Simulation summary

L12 TiCo3 (Pm-3m), -3% biaxial strain in the (110) plane
functional: DFT-LDA
D(E) averaged from about 0.2 eV below to about 0.2 eV above EF: 1.297 states/eV per atom
average band velocity magnitude at EF: 2.532 10⁵ m/s
maximum local spin moment: 0.000 Bohr magnetons
strain energy: 32.74 meV atom⁻¹
direction-averaged in-plane stress σip (positive for tension): -17.02 GPa